Calculated properties

ωB97M-V//r2SCAN+rVV10 run on a-SiO2 slab with 4.1 surface OH per nm², H2 adsorbed on a full inhibitor layer of bis(dimethylamino)dimethylsilane (bound by SiMe2(NMe2)2 + H* → SiC4H12N* + C2H7N; 2.1 per nm²), simulation cell cross-section 1.45 nm² (remark: r2SCAN+rVV10 missed its lab check on layers' densities and losses; one patch of a glass that a learned potential made; the slab has a lower form) finished: molecular ΔE_ads (negative for binding) = -0.10 eV
rev-vdW-DF2//r2SCAN+rVV10 run on bare Ru(0001) surface, (cyclopentadienyl)tris(dimethylamido)hafnium adsorbed on a full inhibitor layer of HCOOH (bound by HCOOH → CHO2* + ½ H2; 7.6 per nm²), simulation cell cross-section 1.57 nm² (remark: not checked against measurements) finished: molecular ΔE_ads (negative for binding) = -0.91 eV
ωB97M-V//r2SCAN+rVV10 run on beta-Si3N4 (0001) with 6.0 OH and 6.0 NH groups per nm², HfCl4 adsorbed, simulation cell cross-section 1.50 nm² (remark: not checked against measurements; includes a surface proton's move; the slab has a lower form) finished: molecular ΔE_ads (negative for binding) = -1.65 eV